{"formula": "a free-standing (110) film of 4 cation layers cut from tetragonal (P42/nmc) Hf0.5Zr0.5O2", "case": "indexed on a 3.6 × 3.6 × 5.2 Å cell, Hf and Zr in alternate planes, in-plane lattice relaxed, with areas as cut, bare, held to its symmetry", "xc": "r²SCAN+rVV10", "remark": "not checked against measurements; keeps its phase only while its symmetry is held", "surface energy σ (mean of both faces) [J/m2]": 2.32, "energy with respect to the bulk monoclinic (P21/c) phase [meV per cation]": 1044.1, "absolute vacuum-level difference between the two surfaces [eV]": 0.00}
{"formula": "a single Cu adatom on monolayer MoS2 under 1.5% of biaxial tension", "xc": "DFT (PBEsol)", "remark": "the same calculation in r2SCAN+rVV10 missed its lab check on metal adatoms", "adatom adsorption energy E_ads (gas-phase atom as zero, negative if bound) [eV]": -1.847}
{"formula": "amorphous multicomponent oxide with In, Ga and Zn cations in a mole ratio of 1:3:2", "case": "Zn atom (bonded to 4 O; 3.72 Å from the defect) at an O vacancy (charge +2; the missing O was bonded to 1 In, 1 Ga and 1 Zn; nearest metals Zn at 2.4 Å, In at 2.9 Å, Ga at 3.2 Å, Ga at 3.3 Å and Ga at 3.4 Å)", "xc": "LAK on r²SCAN geometries", "remark": "such values missed their lab check; a learned potential made the glass; the sign means little, as η is near 1", "⁶⁷Zn NMR quadrupolar coupling parameter C_Q [MHz]": -12.7}
{"formula": "CH2C(O)CHCO* on Cu(111)", "xc": "optB88-vdW//rev-vdW-DF2", "remark": "the same calculation in rev-vdW-DF2 missed its lab check", "E_f [CH4(g)/H2O(g)/H2(g) reference] [eV]": 6.16}
{"formula": "Si-centred dangling bond with mixed Si₂Ge back-bonding in HfO2/SiO2/Si0.5Ge0.5(001) strained to Si", "case": "0.6 Å deep in Si0.5Ge0.5, from interface 1 at its top (001) face bordering SiO2", "xc": "DFT (r2SCAN)", "remark": "one site in one model; shallow levels aren't counted", "q(E_F = E_VBM), Si0.5Ge0.5 [e]": 0.00, "most stable defect charge when the Fermi energy is at the bottom of the Si0.5Ge0.5 conduction band [e]": -1}
{"formula": "ionizing collision of an electron with a free MoF3Cl3 molecule producing MoF2Cl3 + F⁺ + 2e", "xc": "CCSD(T)//ωB97X-D3(BJ)", "remark": "not checked against measurements; some of this molecule's thresholds have a large triples correction", "minimum energy thermochemically required for the reaction at 0 K [eV]": 20.35}
{"formula": "gas-phase ion-pair formation e⁻ + Ti(OMe)4 → Ti(OMe)3⁺ + OCH3⁻ + e⁻", "xc": "B2GP-PLYP-D3(BJ)//ωB97X-D3(BJ)", "remark": "not checked against measurements", "minimum energy thermochemically required for the reaction at 0 K [eV]": 9.05}
{"formula": "gas-phase reaction WF5(NCO) → WF5 + NCO", "xc": "CCSD(T)//PBE0-D3(BJ)", "remark": "not checked against measurements", "bond dissociation enthalpy (BDE) at 298 K [kJ mol⁻¹]": 358.5}